Ag2TaNbO6 [P4/m, No. 83]
functional: HSE06@PBE
calculated band gap: 3.07 eV